Computed values

An In atom (neighbours O at 2.08, 2.11, 2.14, 2.20 and 2.32 Å; nearest metal Zn at 2.76 Å; 3.59 Å from the defect) at an O vacancy with one H 3.9 Å away (charge 0; as H on metal; the missing O was bonded to 1 In, 2 Ga and 1 Zn; the metals nearest to the vacant site are In at 2.0 Å, Zn at 2.3 Å, Zn at 2.4 Å, In at 2.6 Å and Zn at 3.5 Å) in amorphous InGaZnO4 of low density (5.24 g/cm³) was studied in LAK on r2SCAN geometries (remark: not checked against measurements; a learned potential made the glass; it may ionize in a larger cell; the isotropic part lacks core polarization; this form is never the stable one in HSE06), where its ¹¹⁵In hyperfine tensor average (Axx + Ayy + Azz)/3 equals 253 MHz, its weakest principal hyperfine coupling to the indium-115 nucleus equals 251 MHz, its ¹¹⁵In hyperfine coupling tensor principal component (intermediate in magnitude) equals 252 MHz and its largest-magnitude eigenvalue of the In-115 hyperfine matrix equals 255 MHz.